Simulation summary

DFT-r2SCAN run on Cu replacing Si at the (101) twin boundary in NiSi with the MnP structure, solute swapped for a Si atom 1.8 Å from the plane of the boundary, one per 1.01 nm² of boundary area (remark: not checked against measurements) finished: E_seg vs. substitutional solute in bulk NiSi (E_seg < 0: segregation favored) = 0.12 eV
DFT-r2SCAN run on Pnma NiSi(010) ∥ TaN(0001) (WC-type, Ta-terminated) coincidence interface with P on an Ni site, Γ = 1/1.42 atoms/nm², 5:19 interface supercell, twisted by 7.4°, TaN lattice strained 3.5% and -3% (remark: not checked against measurements; an idealized interface, with no sites tried inside the TaN) finished: segregation energy at the most stable site, relative to a substitutional site in bulk NiSi (negative = favorable segregation) = -2.65 eV